Simulation summary

* Ag2SiO3 (silver metasilicate) in P212121, (0 0 1) surface plane: r²SCAN E_surf 0.73 J/m^2
* Zr4YN6 in Cmcm, (0 0 1) surface plane: r²SCAN E_surf 1.78 J/m^2
* Mn2CaAs2 in P-3m1, (10-11) surface plane: r²SCAN E_surf 0.62 J/m^2
* GaLa3O in Pm-3m, (3 1 0) surface plane: r2SCAN+rVV10 E_surf 1.13 J/m^2
* Hf3InN2 in P63/mmc, (10-10) surface plane: r²SCAN E_surf 1.67 J/m^2
* Sc3Sb2Se in C2/m, (1 0 -1) surface plane: r2SCAN+rVV10 E_surf 0.67 J/m^2
* Sn2BeMgAs4 in I-4, (2 1 1) surface plane: r2SCAN+rVV10 E_surf 0.88 J/m^2
* Al3Sc5 in C2/m, (1 0 -1) surface plane: r²SCAN E_surf 1.33 J/m^2
* Y3BC3 in P4/mmm, (110) surface: r²SCAN E_surf 1.12 J/m^2
* Pd9Mn2Sc in P4/mmm, (1 1 0) surface plane: r²SCAN E_surf 1.76 J/m^2
* PrAg2In in Fm-3m, (210) surface: r²SCAN (remark: perhaps lowered by a distortion) E_surf 1.07 J/m^2
* OsNb8 in I4/mmm, (3 0 1) surface plane: r²SCAN E_surf 2.41 J/m^2
* Ga4As3P in P-43m, (331) surface: r2SCAN+rVV10 (remark: may be polar) E_surf 1.11 J/m^2
* Ag17Cu23 in P1, (0 1 1) surface plane: r²SCAN E_surf 1.19 J/m^2
* PaPt2Al in P63/mmc, (10-13) surface: r²SCAN E_surf 1.69 J/m^2
* Lu2Si2O7 (lutetium pyrosilicate) in C2/m, (1 3 2) surface plane: r²SCAN E_surf 1.36 J/m^2